Calculated properties

1. Al3GaP4 in Amm2: GFN1-xTB (tight binding) AlP–GaP mixing energy (P42/mnm endmembers as reference) -32.31 meV/atom
2. ordered Al0.5Ga0.5P in Pmn21: LDA (VWN) (remark: doubtful: it includes the strain energy of another functional's geometry) AlP–GaP mixing energy (P42/mnm endmembers as reference) 4.397 meV/atom
3. ordered Al0.25Ga0.75P in Amm2: PBEsol+D3(BJ) AlP–GaP mixing energy (P42/mnm endmembers as reference) 2.591 meV/atom